Calculated properties

coincidence interface of Al-terminated θ-CuAl2(001) with two sheets of graphene, 3 surface cells on 20 of graphene, rotated 15°, with graphene strained by 3.5% and -0.4% by RPBE+D4 (remark: not checked against measurements; an idealized interface; the partner is strained, as a thick film wouldn't be; a lower structure may exist; its dispersion energy is unsure) -> work of separation on the CuAl₂ side of the interface, with the CuAl₂ interfacial layer left behind 3.01 J/m^2